crystal & symmetry & theory & calculated VBM–CBM gap [eV] \\
\hline
Au$_{2}$CaS$_{4}$Zr & #7 & DFT-HSE06 & 1.98 \\
alpha-sodium disulfide & - & TPSS & 1.09 \\